formula & case & method & remark & result \\
\hline
substrate-free Hf$_{0.5}$Zr$_{0.5}$O$_2$ film 6 cation layers thick, cut parallel to the (001) plane of the monoclinic P21/c crystal & Hf/Zr in alternate layers, double-sided adsorption, 1 HCl per side, cell area 27 Å² & r²SCAN+rVV10 & not checked against measurements; sensitive to the arrangement of H & mean bond length of Cl bound to 1 cation (at the face with the higher vacuum level) 2.45 Å; mean Bader charge of Cl bound to 1 cation (at the face with the higher vacuum level) -0.68 e; mean d(M–O_2c) on the higher-E$_{vac}$ face 1.98 Å; average Bader charge of 2-fold cation-coordinated oxygen at the higher-vacuum-level surface -1.25 e; mean d(M–O_3c) on the higher-E$_{vac}$ face 2.06 Å; average Bader charge of 3-fold cation-coordinated oxygen at the higher-vacuum-level surface -1.29 e \\
substrate-free HfO$_2$ film with a thickness of 6 cation layers, cut parallel to the (001) plane of the polar Pca21 crystal & polar axis: c, substitution: O → 2 Cl, substitutions per face per cell: 1, cell area: 26 Å², face labels: by as-cut polarization & r²SCAN+rVV10 & not checked against measurements; the film left that phase as it relaxed, and what it became depends on the search & mean bond length of Cl bound to 1 cation (at the polarization's negative face) 2.38 Å; mean Bader charge of Cl bound to 1 cation (at the polarization's negative face) -0.62 e; mean M–(μ_2-Cl) bond distance on the face with negative bound charge 2.52 Å; mean net atomic charge from Bader analysis for chlorine bonded to 2 cations on the face at the negative end of the polarisation -0.64 e; mean M–(μ_2-O) bond distance on the face with negative bound charge 1.92 Å; mean net atomic charge from Bader analysis for oxygen bonded to 2 cations on the face at the negative end of the polarisation -1.19 e \\
a free-standing (111) film of 5 cation layers cut from polar orthorhombic (Pca21) ZrO2 & polar axis c, with 1 HCl taken up on each face per 46 Å² cell & r²SCAN+rVV10 & not checked against measurements; it may have no barrier to the lower form; only metastable & mean bond length of Cl bound to 1 cation (at the polarization's negative face) 2.47 Å; mean Bader charge of Cl bound to 1 cation (at the polarization's negative face) -0.67 e; mean M–(μ_2-O) bond distance on the face with negative bound charge 2.00 Å; mean net atomic charge from Bader analysis for oxygen bonded to 2 cations on the face at the negative end of the polarisation -1.26 e; mean M–(μ_3-O) bond distance on the face with negative bound charge 2.13 Å; mean net atomic charge from Bader analysis for oxygen bonded to 3 cations on the face at the negative end of the polarisation -1.32 e \\